{"formula": "Sc4C3", "sg": "Pm-3m, no. 221", "case": "(100) facet", "xc": "r²SCAN+rVV10", "γ_surf [J m⁻²]": 1.40}
{"formula": "wurtz-stannite Ag2HgGeS4", "sg": "Pmn21", "xc": "DD-r²SCANH with spin-orbit coupling", "lowest direct band-to-band transition energy minus band gap in DD-r2SCANH [eV]": 0.00}
{"formula": "Ag2PbHgTe3S", "sg": "Cm, no. 8", "case": "(010) facet", "xc": "RPBE", "remark": "relaxed again to a volume 10% larger than its try's", "DFT (RPBE) adsorption energy for H* [eV]": 0.54}
{"formula": "CuAl2-type Ta2Ni", "sg": "I4/mcm", "case": "(103) surface, no spin", "xc": "DFT (r2SCAN)", "work function [eV]": 4.16}